DFT results

Formula	Space group	Theory	Volume [Å³/atom]
La₁₀Ag₈ZnPt	I4/mmm	PBEsol	26
HfTi2V2N5	R3m	r2SCAN	10